First-principles data

Formula	Symmetry	System	Theory	Remark	Result
the gas-phase dissociation Pd(allyl)F → Pd(allyl) + F	-	-	CCSD(T)//ωB97X-D3(BJ)	not checked against measurements	bond dissociation energy at 0 K 4.64 eV
(Zn, Si)-codoped w-AlN with Zn on 8.33% and Si on 8.33% of cation sites	-	(0001) film, -2% biaxial strain, one Al40Zn4Si4N48 SQS, single-domain	DFT (PBEsol)	the same calculation in r2SCAN+rVV10 missed its lab check	d33,eff of a clamped film along the film normal 2.77 pm/V
a free-standing (100) film of 6 cation layers cut from polar orthorhombic (Pca21) HfO2	-	polar axis c, 1×2 cell, bare, doped with 2 Gd for Hf and 1 O vacancy per 51 Å² cell, dopants in the outermost cation layer	r2SCAN+rVV10	not checked against measurements; the doped film is only metastable	average effective coordination number of Gd 4.55; avg. bond length (Gd) 2.226 Å; average q_Bader(Gd) 2.09 e; closest Gd···Gd contact distance 4.14 Å; shortest Gd–V_O distance 2.08 Å; mean change in the vectors of bonds distant from the dopant sites 0.01 Å
sapphire (alumina)	-	Ru interstitial defect, total magnetic moment 1 μB for q = -1 and 0 μB for q = -2	DD-r2SCAN	one charge is never the lowest (negative U)	generalised configuration coordinate offset ΔQ between the -1 and -2 charge states 4.28 amu^½ Å; maximum ionic displacement between the -1 and -2 charge states 0.38 Å
CO(ads) → C(ads) + O(ads) on NiAl(110) with Al/Ni termination	-	-	rev-vdW-DF2	not checked against measurements	reaction energy relative to isolated adsorbed species, without coadsorbate interactions -0.24 eV
P21/c monoclinic phase of Hf0.5Zr0.5O2 with Sc dopants on 3.12% of cation sites and Ta co-dopants on 3.12%	-	no applied stress, one SQS realization with cell contents Hf15Zr15ScTaO64	r2SCAN+rVV10	not checked against measurements	ΔE relative to the polar Pca2_1 phase -39.5 meV per formula unit
diamond cubic Si	Fd-3m	interstitial Y, charge 0, spin 3/2, about Td symmetry, nucleus: Si with 4 Si at 2.33 to 2.35 Å, 4.56 Å from the atom with the most spin, mean of 12 alike	r2SCAN on HSE06 geometries	the ground state is unsure; probably depends on the cell's size	integrated spin magnetization in the atom's Voronoi volume 0.016 electrons
near-interface Ga vacancy with 3 added H in an amorphous HfO2/amorphous InGa3Zn2O8 stack	-	d_int = 3.0 Å (in a-InGa3Zn2O8, from interface #1)	HISS	one site in one model; a metastable level in HSE06; includes a wider rearrangement of the stack; an unsure charge correction; the same calculation in HSE06 missed its lab check	+3/+2 trap level above the valence band edge of amorphous InGa3Zn2O8 2.49 eV; +2/0 trap level above the valence band edge of amorphous InGa3Zn2O8 1.92 eV
layer of B adatoms on the (110) surface of W	-	surface cell area 1.14 nm²	rev-vdW-DF2	lies above a mixture of thinner and denser layers in rev-vdW-DF2	average formation energy per adsorbate with respect to BH3 and H2 gases, 2.6 adsorbates/nm² -1.45 eV; average formation energy per adsorbate with respect to BH3 and H2 gases, 10.5 adsorbates/nm² -1.50 eV; average formation energy per adsorbate with respect to BH3 and H2 gases, 14.1 adsorbates/nm² -1.46 eV; average formation energy per adsorbate with respect to BH3 and H2 gases, 22.0 adsorbates/nm² -1.42 eV
surface reaction cyclo[CH(O)CH2CHCHCHCHCH2CH](ads) → cyclo[C(O)CH2CHCHCHCHCH2CH](ads) + H(ads) on Cu(111)	-	-	harmonic transition-state theory on r2SCAN+rVV10//rev-vdW-DF2	the same calculation in rev-vdW-DF2 missed its lab check on barriers	base-10 logarithm of the forward reaction rate constant in s⁻¹ at 200 °C 6.5; base-10 logarithm of the forward reaction rate constant in s⁻¹ at 300 °C 7.9; base-10 logarithm of the forward reaction rate constant in s⁻¹ at 400 °C 8.8; common logarithm of the rate constant of the back reaction in s⁻¹ per site, at 300 °C and unit coverages 2.1
gas-phase reaction TiF4(NMe3) → TiF4 + NMe3	-	-	a collision-limit estimate on ωB97M-V//PBE0-D3(BJ)	not checked against measurements	upper-limit estimate of log10(k∞ / s⁻¹) at T = 200 °C 8.3; upper-limit estimate of log10(k∞ / s⁻¹) at T = 300 °C 10.0; upper-limit estimate of log10(k∞ / s⁻¹) at T = 400 °C 11.2
Ag(O2CH) → Ag + O2CH (gas phase)	-	-	r2SCAN-D4//ωB97X-D3(BJ)	not checked against measurements	bond dissociation energy at 0 K 2.85 eV
reactant complex of the gas-phase reaction Hf(CH3O)3Cp + Si(OH)2(OSiH3)2 → Hf(OSi(OH)(OSiH3)2)(CH3O)2Cp + CH3OH	-	singlet; second reactant: a molecular model of a geminal silanol; surface modeled: silica	PBE0-D3(BJ)//ωB97X-D3(BJ)	not checked against measurements	298 K enthalpy referenced to the isolated reactants -67.8 kJ/mol
am-InGaZnO4	-	O atom (bonded to 1 In and 2 Ga; 3.83 Å from the defect) at interstitial H (charge -1; as a hydroxyl; nearest metals Zn at 2.4 Å, In at 2.6 Å, In at 2.6 Å, Zn at 2.8 Å and In at 3.2 Å)	LAK on r2SCAN geometries	such values missed their lab check; a learned potential made the glass; it may ionize in a larger cell; metals trap two of the electrons, and in HSE06 such forms are almost never as stable as charge +1; includes a lasting rearrangement of the glass	nuclear quadrupole coupling constant C_Q of ¹⁷O 4.80 MHz
SiMe3(NEt2) adsorbed on α-cristobalite SiO2(101) with 2.4 OSiMe3 and 2.4 OH per nm²	-	molecular adsorption, coverage 0.61 nm⁻²	r2SCAN+rVV10	one of several forms of this termination	Bader charge on the adsorbate (net, positive for electron loss) 0.01 e; vacuum level shift upon adsorption 0.06 eV
amorphous phase of In-Ga-Zn-O with 3:1:2 cation stoichiometry	-	O atom (neighbours Ga at 1.90 Å (which has 5 O), Zn at 1.91 Å (5 O), In at 2.08 Å (5 O); 2.57 Å from the defect) at an O vacancy (charge +2; the missing O was bonded to 3 In and 1 Zn; nearest metals In at 2.4 Å, In at 2.5 Å, In at 2.6 Å, Zn at 2.8 Å and In at 3.5 Å), broadening width 1 eV, energies corrected to reproduce the experimental peak in ZnO	r2SCAN with half a core hole	not checked against measurements; a learned potential made the glass	peak absorption cross section at the oxygen K edge (1st peak out of 4) 1.30 Mb; maximum cross-section σ_max of O K-edge absorption peak 2 of 4 0.67 Mb; O K-edge XAS peak height (absolute cross section, 3rd of 4 peaks) 0.79 Mb; absolute height of the 4th of 4 oxygen K-edge XAS peaks 0.60 Mb
amorphous In-Zn oxide (In:Zn = 1:5)	-	O atom (bonded to 4 Zn; 3.21 Å from the defect) (the lower in coupling of 2 such) at an O vacancy (charge 0; the missing O was bonded to 4 Zn; nearest metals Zn at 1.7 Å, Zn at 1.9 Å, Zn at 2.1 Å, Zn at 2.8 Å and Zn at 2.9 Å)	DFT (r2SCAN)	such values missed their lab check; a learned potential made the glass; it may ionize in a larger cell; the sign means little, as η is near 1	nuclear quadrupole coupling constant C_Q of ¹⁷O -1.82 MHz; quadrupolar asymmetry parameter ηQ 0.96
monoclinic hafnium oxide	-	complex of substitutional La on the Hf site and a missing O atom, net charge -2, electron spin 1/2, host O site with 3 bonds to Hf averaging 2.08 Å, symmetry close to C1	DD-PBE0 on HSE06 geometries	-	summed spin population Σρ(Hf) 0.61 electrons; summed spin population Σρ(La) 0.03 electrons; summed spin population Σρ(O) 0.37 electrons
hexagonal Zn5Ca	P6/mmm	after r2SCAN structural relaxation	DFT (PBEsol)	-	Fermi velocity averaged over the Fermi surface 9.17 ×10⁵ m/s
cubic rhodium	Fm-3m	freestanding 0.44-nm-thick (111)-oriented thin film, 2-atomic-layer-thick film	DFT (r2SCAN)	not checked against measurements; the relaxation wasn't fully converged; magnetic here, unlike the bulk, perhaps spuriously	energy per atom relative to the bulk crystal at 0 K 0.868 eV per atom; energy relative to bulk, normalised to the nominal surface area (T = 0 K) 2.22 J/m²
graphite(0001)	-	one impact of a neutral 42 eV Ar atom, incident along the normal, aimed at a point 0.1 Å from the highest C atom, on a line that passes 0.10 Å from C at the top and 1.36 Å from C at the top, slab at 0 K, at the moment of the greatest force on the projectile	PBEsol on r2SCAN geometries	not checked against measurements; one trajectory, not a mean	potential energy with respect to the substrate at rest and the projectile at infinite separation 19.07 eV
wurtzite zinc oxide	-	substitutional Cd on the Zn site, neutral defects at 1e20 cm⁻³	HSE06 (partly with r2SCAN force constants) + T-matrix and Boltzmann transport	the same calculation in r2SCAN missed its lab check; the longest shear waves are probably too slow	mean inverse phonon lifetime at 0.5 THz from defect-induced force-constant changes alone 0.012 ns⁻¹; mean inverse phonon lifetime at 1 THz from defect-induced force-constant changes alone 0.16 ns⁻¹
oxygen atom adsorbed on the Al termination of Al3Ti(110)	-	least tightly bound of 4 adsorbed O per cell (5.7 per nm²), on its energetically most favorable site, with the others kept on the surface	rev-vdW-DF2	metastable, as a structure with another adatom moved lies lower	O vib. freq. (fixed host, min. of 3 modes) 369 1/cm; middle of the three vibrational frequencies of O (host atoms fixed) 499 1/cm; wavenumber ν̃ of the highest of three localised oxygen vibrations in a static lattice 539 1/cm
Ti replacing Si at a (110) twin boundary in NiSi (MnP-type)	-	solute coverage 1.47 atoms/nm²	DFT (PBEsol)	not checked against measurements	segregation energy relative to the equivalent site in bulk NiSi (negative if bound), most stable site -0.93 eV
an O vacancy with added N near the interface of amorphous SiO2 on amorphous InGaZnO4	-	1.6 Å into the amorphous SiO2 from interface 1	hybrid DFT (HSE06)	one site in one model; not checked against measurements	passivation reaction energy referenced to N2 molecules, with the Fermi level at mid-gap of amorphous InGaZnO4 (negative = exothermic) 3.10 eV; passivation energy relative to NH3 less 3/2 H2, EF at midgap of amorphous InGaZnO4 (negative if exothermic) 4.22 eV
Cl_i in a-In-Ga-Zn-O (In:Ga:Zn = 1:1:2)	-	site with chloride when q = -1, Cl–Zn bond lengths 2.29 and 2.46 Å, n-type limit with EF at the CBM, vs. 1/2 Cl2	DD-PBE0	a learned potential made the glass; not checked against measurements; one site in one model	E^f (q = -1) -1.27 eV
amorphous indium-zinc oxide (1:3 In:Zn)	-	Zn atom (bonded to 4 O; 3.68 Å from the defect) at an O vacancy (charge +2; the missing O was bonded to 3 In and 1 Zn; nearest metals Zn at 1.7 Å, In at 2.6 Å, In at 2.7 Å, In at 2.8 Å and Zn at 3.2 Å)	DFT (r2SCAN)	such values missed their lab check; a learned potential made the glass; includes a lasting rearrangement of the glass	⁶⁷Zn C_Q 16.6 MHz; quadrupolar asymmetry parameter ηQ 0.69
an isolated pair of neutral Co and As atoms	-	lowest electronic state found, spin-unrestricted	scalar-relativistic r2SCAN	-	N↑ − N↓ at 0.6 Å separation 2; N↑ − N↓ at 0.7 Å separation 2; N↑ − N↓ at 0.8 Å separation 0.00; N↑ − N↓ at 0.9 Å separation 2; N↑ − N↓ at 1.1 Å separation 2; N↑ − N↓ at 1.2 Å separation 2
3C-silicon carbide	-	Cl interstitial defect, net charge +1 e	hybrid DFT (HSE06)	from a small supercell, whose images affect the defect strongly	minimum principal value of the onsite force-constant tensor Φii of the chlorine atom 6.2 eV/Å²; intermediate principal value of the onsite force-constant tensor Φii of the chlorine atom 22.3 eV/Å²; maximum principal value of the onsite force-constant tensor Φii of the chlorine atom 58.6 eV/Å²
aluminum substituted on the hafnium site at the 180° domain wall on (010) in ferroelectric Pca2_1 Hf0.5Zr0.5O2	-	tetragonal distortion pattern retained, polar layers in registry, cations ordered in alternating (001) planes, q = -1, defect at fractional coordinates (0, 0, 0) of the nonpolar parent, 53 Å² of wall per defect, wall migration without O atoms leaving their cation tetrahedra	LDA on r2SCAN+rVV10 geometries	not checked against measurements	domain-wall propagation barrier in the absence of the defect, at equal wall area 0.080 eV
α-aluminum fluoride	R-3c	O interstitial defect	hybrid DFT (HSE06)	a lower state may be missing; this method missed its lab check on levels	E_ZPL (hole capture, initial charge -1) 6.24 eV; E_rel (h⁺ capture at q = -1) 3.58 eV; avg. phonon energy (h⁺ capture at q = -1) 60 meV; Huang–Rhys factor (lower bound) for hole capture in the -1 charge state 59.3; crossing-point barrier for nonradiative multiphonon hole capture by the center in charge state -1 0.49 eV; luminescence band maximum for radiative capture of a hole by the defect with charge -1 2.65 eV
reaction Ru(PhEt)(chd)* → Ru(cyclo[CH2CHCHCHCHCH])(PhEt)* + H* on Ru(0001) precovered with 5.0 H per nm²	-	1.59 nm² cell, PhEt: ethylbenzene, chd: 1,3-cyclohexadiene	harmonic transition-state theory on r2SCAN+rVV10//rev-vdW-DF2	the same calculation in rev-vdW-DF2 missed its lab check on clean surfaces' barriers; the search may have missed a lower arrangement of the layer; any barrier to entering the layer is left out; may be too fast, as any rise to the separated fragments isn't counted	log10 of the unblocked reaction probability per gas-surface encounter at 300 °C (no blocking by the layer) 0.0